orthorhombic La3HfN4 in Cmmm by r2SCAN meta-GGA -> Fermi-level density of states g(E_F) in the presence of SOC 0.19 per eV per atom, cohesive energy with SOC 6.17 eV/atom
rhombohedral Sc4CuAu3 in R-3m by r2SCAN meta-GGA -> Fermi-level density of states g(E_F) in the presence of SOC 0.59 per eV per atom
Ti2Co2IrPtZn2 in P-4m2 by r2SCAN meta-GGA -> Fermi-level density of states g(E_F) in the presence of SOC 0.32 per eV per atom, cohesive energy with SOC 4.72 eV/atom
Hf4TaZn3 in P4/mmm by r2SCAN meta-GGA -> Fermi-level density of states g(E_F) in the presence of SOC 0.63 per eV per atom, cohesive energy with SOC 4.66 eV/atom
Fe2CoPtN in P4/mmm by r2SCAN meta-GGA -> Fermi-level density of states g(E_F) in the presence of SOC 0.57 per eV per atom, cohesive energy with SOC 4.95 eV/atom
monoclinic WMo2Al8 in C2/m by r2SCAN meta-GGA -> Fermi-level density of states g(E_F) in the presence of SOC 0.05 per eV per atom
orthorhombic Hf3PdC in Cmcm by r2SCAN meta-GGA -> Fermi-level density of states g(E_F) in the presence of SOC 0.55 per eV per atom
orthorhombic Nb4Ir5Ga in Pmmm by r2SCAN meta-GGA -> Fermi-level density of states g(E_F) in the presence of SOC 0.69 per eV per atom
trigonal Sr2In6Sn in P-3m1 by r2SCAN meta-GGA -> Fermi-level density of states g(E_F) in the presence of SOC 0.41 per eV per atom
CoIr3 in C2/m by r2SCAN meta-GGA -> Fermi-level density of states g(E_F) in the presence of SOC 0.81 per eV per atom, cohesive energy with SOC 5.95 eV/atom
orthorhombic MgZr5Ir6 in Immm by r2SCAN meta-GGA -> Fermi-level density of states g(E_F) in the presence of SOC 0.62 per eV per atom, cohesive energy with SOC 6.51 eV/atom
hexagonal Li3AuHg2In3 in P-62m by r2SCAN meta-GGA -> Fermi-level density of states g(E_F) in the presence of SOC 0.35 per eV per atom
monoclinic Nb4Ir3Pt in P2/m by r2SCAN meta-GGA -> Fermi-level density of states g(E_F) in the presence of SOC 0.75 per eV per atom, cohesive energy with SOC 6.83 eV/atom
orthorhombic Y2Au4Ga5 in Fmmm by r2SCAN meta-GGA -> Fermi-level density of states g(E_F) in the presence of SOC 0.31 per eV per atom
orthorhombic Cu2Au8Ge in Immm by r2SCAN meta-GGA -> Fermi-level density of states g(E_F) in the presence of SOC 0.33 per eV per atom
monoclinic Ba8RhAu2In in P2/m by r2SCAN meta-GGA -> Fermi-level density of states g(E_F) in the presence of SOC 0.85 per eV per atom
orthorhombic iodine in Immm by r²SCAN+rVV10 -> Fermi-level density of states g(E_F) in the presence of SOC 0.53 per eV per atom
rhombohedral Ba6IrPt2Au in R3 by r2SCAN meta-GGA -> Fermi-level density of states g(E_F) in the presence of SOC 0.61 per eV per atom
LaPt2Ge3 in I4/mmm by r2SCAN meta-GGA -> Fermi-level density of states g(E_F) in the presence of SOC 0.58 per eV per atom
tetragonal BaPt3Ga4 in P4/mmm by r2SCAN meta-GGA -> Fermi-level density of states g(E_F) in the presence of SOC 0.44 per eV per atom
rhombohedral Li2TiOsO6 in R3 by r2SCAN meta-GGA -> Fermi-level density of states g(E_F) in the presence of SOC 0.31 per eV per atom, cohesive energy with SOC 5.40 eV/atom
rhombohedral La8P3Te4Se in R-3m by r²SCAN+rVV10 -> Fermi-level density of states g(E_F) in the presence of SOC 0.39 per eV per atom
orthorhombic Y3RuPt2InSn2 in Amm2 by r2SCAN meta-GGA -> Fermi-level density of states g(E_F) in the presence of SOC 0.67 per eV per atom
Nb5Mo4Au in P4/mmm by r2SCAN meta-GGA -> Fermi-level density of states g(E_F) in the presence of SOC 0.88 per eV per atom
cubic MnIrZnGa in F-43m by r2SCAN meta-GGA -> Fermi-level density of states g(E_F) in the presence of SOC 0.31 per eV per atom
tetragonal V2CoPtH in P4/mmm by r2SCAN meta-GGA -> Fermi-level density of states g(E_F) in the presence of SOC 0.47 per eV per atom, cohesive energy with SOC 4.63 eV/atom
cubic MoIr7 in Fm-3m by r2SCAN meta-GGA -> Fermi-level density of states g(E_F) in the presence of SOC 0.70 per eV per atom
Cs2TlPdF6 in Fm-3m by r2SCAN meta-GGA -> Fermi-level density of states g(E_F) in the presence of SOC 0.16 per eV per atom
Nb2Pd9Au in P4/mmm by r2SCAN meta-GGA -> Fermi-level density of states g(E_F) in the presence of SOC 0.26 per eV per atom
Mg3Pd2PtZn3 in P-62m by r2SCAN meta-GGA -> Fermi-level density of states g(E_F) in the presence of SOC 0.35 per eV per atom
cubic ScAgAuGa in F-43m by r2SCAN meta-GGA -> Fermi-level density of states g(E_F) in the presence of SOC 0.36 per eV per atom
orthorhombic Mn2WGe in Pmmm by r2SCAN meta-GGA -> Fermi-level density of states g(E_F) in the presence of SOC 0.48 per eV per atom